Simulation summary

Formula	Space group	Case	Functional	Remark	Result	lab value
wurtzite ZnSe	P63mc	(11-20) surface, 7.9 Å film	GGA-PBE	doubtful: it includes the strain energy of another functional's geometry	surface energy 0.26 J/m^2	ZnSe (F-43m): surface energy 0.6 J/m² ((110) face, fracture energy, fracture experiments)
Pt$_3$SeS$_5$	No. 156	-	rev-vdW-DF2	-	heat of formation -0.46 eV atom⁻¹	-